Computed values

compound  space group  functional  m$_e$* [m_e]
BaSr$_3$Bi$_2$O  I4mm  r2SCAN+rVV10  0.24
Eu$_2$TeI$_2$  P$\bar{3}$m1  r2SCAN+rVV10  0.42